{"formula": "Sn3Bi2Sb6", "sg": "R-3m, rhombohedral", "xc": "r2SCAN+rVV10", "B0 [GPa]": 40}
{"formula": "ScAl2F9", "sg": "P-3m1, trigonal", "xc": "r2SCAN shifted to the HSE06 gap", "photon energy hν at the 1 per micron onset of direct absorption [eV]": 9.37, "calculated onset–gap separation (E_onset − E_gap) [eV]": 0.05, "photon energy hν at the 10 per micron onset of direct absorption [eV]": 9.49, "direct optical absorption coefficient α at λ = 589 nm [per μm]": 0.00, "photovoltaic efficiency limit of a 0.5 μm film from direct optical transitions [%]": 0.0}
{"formula": "Pt(IO3)4", "sg": "P-1, triclinic", "xc": "r2SCAN+rVV10", "valence-band hole effective mass at an angle of 20° to the reciprocal axis a* [m₀]": 3.6, "valence-band hole effective mass at an angle of 20° to c [m₀]": 6.7, "hole effective mass at 4° from the normal to the ac plane [m₀]": 21}
{"formula": "ScCoNi", "sg": "Imma, orthorhombic", "xc": "r²SCAN", "reflectance at 450 nm [%]": 55, "reflectance at 550 nm [%]": 63, "reflectance at 633 nm [%]": 63, "reflectance at 650 nm [%]": 64}
{"formula": "Y4Ge3S12", "sg": "R3c", "xc": "r²SCAN", "calculated band-gap energy [eV]": 2.4}
{"formula": "SrCr2O4", "sg": "P21/m, monoclinic", "xc": "HSE", "calculated direct gap Eg^dir [eV]": 4.14}
{"formula": "C26H22CuN4O10", "sg": "P-1", "xc": "r2SCAN+rVV10", "elastic stiffness C45 [GPa]": -0.7, "elastic stiffness C46 [GPa]": 0.3, "elastic stiffness C56 [GPa]": -1.4}
{"formula": "Sc3N2", "sg": "R-3m, rhombohedral", "xc": "r²SCAN", "absorptive part of the interband relative permittivity at 0.5 eV": 5.3, "absorptive part of the interband relative permittivity at 0.75 eV": 34, "absorptive part of the interband relative permittivity at 1 eV": 22, "absorptive part of the interband relative permittivity at 1.25 eV": 11, "absorptive part of the interband relative permittivity at 1.5 eV": 10, "absorptive part of the interband relative permittivity at 2 eV": 7.4}
{"formula": "Zr3V3N", "sg": "Fd-3m, cubic", "xc": "r²SCAN", "4d-projected electron count per Zr site in the occupied bands": 2.9, "centroid of the occupied Zr 4d PDOS (EF = 0) [eV]": -1.78, "3d-projected electron count per V site in the occupied bands": 3.9, "centroid of the occupied V 3d PDOS (EF = 0) [eV]": -1.32, "2p-projected electron count per N site in the occupied bands": 4.1, "centroid of the occupied N 2p PDOS (EF = 0) [eV]": -4.51}
{"formula": "Ca2CoAl4Ge2", "sg": "I4/mmm, tetragonal", "xc": "r²SCAN", "unscreened plasma energy of the conduction electrons [eV]": 2.96, "lowest bare plasma energy over all polarisations [eV]": 1.65, "first (lowest) plasmon energy [eV]": 15.05, "solar absorptance of an opaque sample [%]": 53, "luminous transmittance of a 10 nm thick film [%]": 24, "hyperbolic bandwidth [eV]": 0.00}
{"formula": "Y5CuTe4", "sg": "I4/m", "xc": "r2SCAN+rVV10", "absorptive part of the interband relative permittivity at 3 eV": 6.5, "absorptive part of the interband relative permittivity at 5 eV": 8.9}
{"formula": "Au2GaBi2", "sg": "C2/m, monoclinic", "xc": "r²SCAN", "average Bader charge of Au [e]": -0.68, "average Bader charge of Ga [e]": 0.60, "average Bader charge of Bi [e]": 0.38}
{"formula": "SrYBi2", "sg": "R-3m, rhombohedral", "xc": "r2SCAN+rVV10", "unscreened plasma energy of the conduction electrons [eV]": 3.16, "lowest bare plasma energy over all polarisations [eV]": 2.45, "first (lowest) plasmon energy [eV]": 12.53, "solar absorptance of an opaque sample [%]": 60, "luminous transmittance of a 10 nm thick film [%]": 51, "hyperbolic bandwidth [eV]": 0.00}
{"formula": "silver diphosphide (AgP2)", "sg": "P21/c, monoclinic", "xc": "r²SCAN", "elastic stiffness C44 [GPa]": 41.4, "elastic stiffness C55 [GPa]": 48.2, "elastic stiffness C66 [GPa]": 25.2, "elastic stiffness C15 [GPa]": 4.4, "elastic stiffness C25 [GPa]": -4.8, "elastic stiffness C35 [GPa]": -20.1}
{"formula": "Mg16ZnAl12", "sg": "I-43m, cubic", "xc": "r²SCAN", "L* value": 94, "color coordinate a*": -1, "CIELAB b* (+ yellow, − blue)": 0.00, "colour coordinate C* (CIELAB)": 1}
{"formula": "YCoGe", "sg": "P4/nmm, tetragonal", "xc": "r²SCAN", "NN Co–Ge separation [Å]": 2.46, "NN Y–Co separation [Å]": 2.85}